First-principles data

Crystal; Space group; Case; Theory; Remark; Result; observed
Mg₆Ga₂N; Fm3̄m; -; GGA-PBEsol; -; average volume per atom 17.5 Å³/atom; -
Hf₂MoPtSi₂; Pmc2₁; Sn-for-Si substitution (site 1 of 2), 1 in 8; HSE; -; electronic DOS in a window of about ±0.4 eV centered on the Fermi energy 0.399 states/eV per atom; -
FrAlPo2; C2/c; -; PET-MAD-S 1.6 (machine-learned potential); "doubtful: it relaxed to a cell whose proportions differ from the given one's by over 8%; without LO-TO splitting"; highest Γ-point phonon frequency 321 1/cm; -
Ca₂Cu₄ZnGa₃; P4̄m2; neutral vacant Cu site (site 3 of 3), 30-atom cell, from the pure elements; GGA-PBEsol; -; ΔEf 0.55 eV; -
scheelite-type YVO₄; -; La-for-Y substitution, 1 in 4; DD-RSH-CAM; -; "theoretical max. energy gap near EF 5.783 eV; theoretical HOMO-LUMO energy gap ΔEHL 5.783 eV"; undoped YVO4 (I41/amd): band gap 3.8 eV
Ru₂PtNiAl₄; P4mm; -; GGA-PBEsol; without LO-TO splitting; highest Γ-point phonon frequency 380 1/cm; -
MnPt₄PdAs; P4/mmm; neutral antisite Pt on the Pd sublattice, 28-atom cell; r²SCAN+rVV10; -; "electronic DOS in a window of about ±0.4 eV centered on the Fermi energy 0.383 states/eV per atom; near-EF spin polarization 22.98 %; cell spin magnetic moment 18.61 μ_B; maximum site-projected spin moment 4.255 μ_B"; -
Cs₂SnHg₂Te₄(100); C2/m; 8.1 Å film; r²SCAN; -; surface energy 0.19 J m-2; -
ZrCu₂Zn; Fm3̄m; neutral vacant Zr site, 32-atom cell; r²SCAN; -; electronic DOS in a window of about ±0.4 eV centered on the Fermi energy 0.479 states/eV per atom; -
La₂ZnIn(110); P4/mmm; 8.0 Å film; r²SCAN; -; vacuum work function 3.19 eV; -
K₂TlBr₃(001); Immm; 7.0 Å film; LAK; -; CBM depth below vacuum 1.34 eV; -
Sc₉Al₃O₂; P3̄m1; Sn-for-Al substitution (site 1 of 2), 1 in 6; vdW-DF3-opt2; -; electronic DOS in a window of about ±0.4 eV centered on the Fermi energy 0.886 states/eV per atom; -
Mg₃Al₁₃; Amm2; neutral vacant Al site (site 7 of 7), 32-atom cell, Mg-rich; rSCAN; doubtful: it includes the strain energy of another functional's geometry; ΔEf 0.90 eV; -
Mg3Zn4S2Se5; R3m; Sb substituting for S (next to 4 Zn), 1 in 6; HSE; -; substitution energy E_sub 2.77 eV; -
ordered Hg₀.₂Zn₀.₈S₀.₈Se₀.₂; Imm2; -; mBEEF; -; hole eff. mass (directional harmonic avg.) 0.418 m0; -
HfMnPd₁₄; P4/mmm; neutral antisite Hf on the Pd sublattice (site 2 of 5), 32-atom cell; optB88-vdW; doubtful: the average over energy may be far from the value at the Fermi level itself, and can even change the other way; electronic DOS in a window of about ±0.4 eV centered on the Fermi energy 0.880 states/eV per atom; -